With r2SCAN+rVV10, we obtain for orthorhombic RbLiNd2Se4 (#63) an effective mass of electrons of 0.53 m_0.